compound  symmetry  case  method  remark  result
monoclinic PbHgZnS3  C2, #5  -  PBEsol  -  orientationally averaged effective hole mass (harmonic average) 0.415 m_e
Heusler TiCu2Al  -  -  LDA  -  near-Fermi-level density of states (DOS, window half-width ≈ 0.4 eV) 0.464 states/eV per atom
Yb2Pd2In  P4/mbm  neutral Pd vacancy, 40-atom cell, from the pure elements  PET-OMat-S (machine-learned potential)  doubtful: it relaxed to a cell whose proportions differ from the given one's by over 8%  formation energy 1.80 eV
tetragonal ordered LaYAl0.5Ga1.5  P-4m2, #115  -  PET-OMAD-S (machine-learned potential)  -  shear modulus (VRH average) 22.88 GPa; E_Hill 61.04 GPa; Γ-point frequency of the computational cell's topmost phonon branch 228.3 cm-1; mixing energy relative to LaYAl2 and LaYGa2 in the Fm-3m structure 3.196 meV atom⁻¹; Poisson's ratio (Voigt–Reuss–Hill average) 0.334; longitudinal wave speed cL in a polycrystal 3.902 km/s
Ga5AlP4Sb2  Pmm2  Te substituting for Sb, 1 in 8  MACE-MPA-0 (machine-learned potential)  -  energy of substitution -0.42 eV
monoclinic BeGaSiN3  Cc, #9  -  LDA  -  formation energy -1.21 eV/atom
Co5Se8  F-43m  (001) surface, 14.5 Å film  LDA  -  near-Fermi-level density of states (DOS, window half-width ≈ 0.2 eV) 0.683 states/eV per atom
BaFe2H6  -  (10-11) thin film, about 9 Å thick (on the ordered crystal's own axes), with F for the outermost H  HSE06  -  WF 4.13 eV
CsBr2  I4/mmm  -  PBEsol  -  formation energy -1.41 eV/atom
Sn2Ge5  P1  -  HSE06  -  near-Fermi-level density of states (DOS, window half-width ≈ 0.4 eV) 0.027 states/eV per atom
anti-CdCl2-type diyttrium carbide  -  -  WC  -  near-Fermi-level density of states (DOS, window half-width ≈ 0.2 eV) 0.944 states/eV per atom; mean carrier speed at the Fermi energy 2.165 10⁵ m/s
Mg4ZrTi3O12  P-1  -  TPSSh  doubtful: it includes the strain energy of another functional's geometry  mixing energy relative to MgTiO3 and MgZrO3 in the Pnma structure 9.715 meV atom⁻¹
monoclinic HfTa2WC4  Cm, #8  -  vdW-DF-cx  -  near-Fermi-level density of states (DOS, window half-width ≈ 0.4 eV) 0.316 states/eV per atom
monoclinic Ca2Ir2Al3  C2/m, #12  Ir(Al)× (next to 3 Al and 3 Ir), 28-atom cell, from the pure elements  HSE06  doubtful: it includes the strain energy of another functional's geometry  formation energy 1.42 eV
tetragonal ordered Cd0.4Hg0.4Zn0.2Se  I-4m2, #119  (100) surface plane, 8.5 Å film  Stillinger-Weber (force field)  -  surface energy 0.70 J m-2
orthorhombic PtAgCuAl3  Pmm2, #25  Al(Cu)×, 24-atom cell, from the pure elements  AM05  doubtful: it includes the strain energy of another functional's geometry  formation energy 0.23 eV